DFT results

Within DFT (PBEsol), ordered Sc0.5In0.5N (Pmmn, no. 59) is found to have a bulk modulus B of 194 GPa.

Within AM05, Ti2NiHfSi4 (Pm, no. 6) (remark: doubtful: it relaxed to a cell whose proportions differ from the given one's by over 8%) is found to have a computed energy gap of 0.00 eV.

PtMgO3 (R3c, no. 161) was studied in DFT (PBEsol), where its ε_∞ (isotropic average) equals 9.273 and its static refractive index n(0) averaged over directions equals 3.045.

BaO3 (Aea2, no. 41) was studied in optB88-vdW, where its average volume per atom equals 16.7 Å^3/atom.

Within optB88-vdW, Sc4Sb3Se (Pm-3m) (on the lattice of Sc4As3Se) is found to have a DOS within ~0.2 eV of E_F of 0.263 states/eV per atom.

CuC2N2S2 (C2/m, no. 12) was studied in DFT-LDA, where its total magnetic moment per atom equals 0.00 μ_B/atom.

B3P2Sb (Imm2) (at 4 GPa) was studied in PET-OMat-S (machine-learned potential), where its lattice thermal conductivity at 300 K, averaged over x, y and z equals 152.9 W/mK and its average κ_L at 300 K (isotopically pure) equals 169.5 W/mK.

Within r²SCAN+rVV10, BiSbSeTe2 (P2/m) (+1.5% uniaxial strain along [010], other dimensions held) is found to have a strain energy per atom of 1.742 meV per atom and a longitudinal stress in uniaxial tension (+) or compression (−) of 1.143 GPa.

Within HSE06 hybrid DFT, Zn4Se2STe (Pm, no. 6) is found to have a computed energy gap of 2.27 eV.

Within RS-DDH, SrPbF6 (strontium hexafluoroplumbate(IV)) (R-3m, no. 166) (constrained to the SrGeF6 lattice) is found to have a computed minimum direct band gap of 7.887 eV.

Within HSEsol, Ru2TiCN2 (P-3m1, no. 164) is found to have an average volume per atom of 9.4 Å^3/atom.

Within r2SCAN meta-GGA, RbNaTe (F-43m, no. 216) is found to have an average volume per atom of 43.2 Å^3/atom.